Q: What does DFT-r2SCAN give for NaBaTiNbO₆ (F4̄3m)?
A: The calculated bandgap energy is 2.08 eV.